PET-OMat-S (machine-learned potential) predicts that a neutral Ge interstitial in GeSi2N4 [Pm, no. 6] (42-atom cell, from the pure elements) has a defect formation energy of 4.66 eV. SCAN predicts that a neutral C vacancy in Nb2CSn MAX phase [P63/mmc] (32-atom cell, from the pure elements) (remark: doubtful: it includes the strain energy of another functional's geometry) has a defect formation energy of 1.90 eV. r²SCAN gives a neutral Sc vacancy in ScTaFeCo [P4mm] (32-atom cell, from the pure elements) (remark: doubtful: it includes the strain energy of another functional's geometry) a defect formation energy of 3.63 eV. PBEsol predicts that a neutral missing Y atom in YScO3 [R3c, no. 161] (30-atom cell, from the pure elements) has a defect formation energy of 13.47 eV.